DFT results

tetragonal Hf5Zn (No. 123); HSE06 hybrid DFT; theoretical E_gap: 0.00 eV
orthorhombic YGe2NbO6 (No. 38); HSE06 hybrid DFT; theoretical E_gap: 4.07 eV
rhombohedral Sr2NiCu (No. 160), (11-20) facet, 4.2 Å thick layer; HSE06 hybrid DFT; theoretical E_gap: 0.00 eV
orthorhombic BiSbSe3 (No. 31), sheet, 3L; HSE06+D3(BJ); theoretical E_gap: 1.28 eV